Simulation summary

Q: What does non-spin-polarized r2SCAN+rVV10//rev-vdW-DF2 in VASP give for the reaction Si2* → 2 Si* on IrAl(110) (remark: the same calculation in rev-vdW-DF2 missed its lab check; these minima needn't be the lowest)?
A: The forward barrier from the local minimum just before the transition state is 0.145 eV and the reverse barrier from the local minimum just after the transition state is 0.857 eV.

Q: What does non-spin-polarized r2SCAN+rVV10//rev-vdW-DF2 in VASP give for the reaction AlH2(Me-amd)* → AlH(Me-amd)* + H* on Ir(111) (Me-amd: N,N'-dimethylacetamidinate) (remark: the same calculation in rev-vdW-DF2 missed its lab check; these minima needn't be the lowest)?
A: The forward barrier from the local minimum just before the transition state is 0.133 eV and the reverse barrier from the local minimum just after the transition state is 0.001 eV.